Calculated properties

chalcopyrite AgInS₂ in #122, -3% equibiaxial strain in (110), other strain components zero
functional: SevenNet-l3i5 (machine-learned potential)
remark: without LO-TO splitting
highest-frequency Γ mode without LO–TO splitting: 321 cm-1

ordered In₀.₅Ga₀.₅P₀.₅Sb₀.₅ in #156, +2.4% equibiaxial strain in (0001), other strain components zero
functional: DFT-LDA
remark: without LO-TO splitting
highest-frequency Γ mode without LO–TO splitting: 323 cm-1

rhombohedral Al4C3 in R-3m, +1.6% biaxial strain in the (0001) plane, other dimensions held
functional: HSE06@PBE
computed smallest valence-to-conduction band gap at the same k-point: 2.968 eV

MgCu4Sn in F-43m, +2% uniaxial strain along [110]
functional: revTPSS
mean density of states in a window of roughly ±0.2 eV centred on EF: 0.158 states/eV per atom

BiAsTe₂ in #156
functional: PBE+D3(BJ)
volume per atom: 30 Å³ per atom

VF₃ in #167
functional: WC
net magnetic moment μ: 0.5 μB/atom

ordered W₀.₇₅Mo₀.₂₅S₀.₅Se₁.₅ in #6, +1.5% axial strain in the [010] direction
functional: optB88-vdW
remark: doubtful
electron band mass: 0.60 m_e

HfSi₃C₄ in #156, under 6 GPa pressure
functional: SevenNet-l3i5 (machine-learned potential)
volume per atom: 12 Å³ per atom

ordered Al₀.₅In₀.₅GaS₃ in #146, [0001], [11̄00] shear strain component = +5.4%
functional: GGA-PBEsol
electron band mass: 0.12 m_e

W3Mo5N8 in Pmm2, Pmm2 order with 56% unlike pairs
functional: AM05
remark: doubtful: it includes the strain energy of another functional's geometry
energy difference ΔE with respect to the Pm ordered configuration: -0.393 meV atom⁻¹

ordered Mg₀.₂₅Cd₀.₅Zn₀.₂₅O in #156, -1.5% biaxial strain parallel to (112̄0)
functional: GGA-PBE
computed energy gap: 0.4 eV

LuTl₃ in #221
functional: r2SCAN meta-GGA
remark: doubtful: it includes the strain energy of another functional's geometry
heat of formation: -0.2 eV/atom

Sr₃Hf₂NbO₉ in #123
functional: SevenNet-0 (machine-learned potential)
lowest zone-center optical phonon frequency (negative if imaginary): 29.72 cm-1

Hf₂ZrGeO₈ in #10
functional: r2SCAN meta-GGA
computed energy gap: 3.2 eV

smithsonite (ZnCO3) in R-3c, +1% uniaxial strain along [1-100]
functional: GGA-PBEsol
strain-induced change in total energy: 0.488 meV atom⁻¹
stress along the uniaxial loading direction (positive for tension): 1.868 GPa

NaTiNBr in #160, -1.5% biaxial strain parallel to (0001)
functional: GGA-PBEsol
strain component in the direction normal to (0001): 0.706 %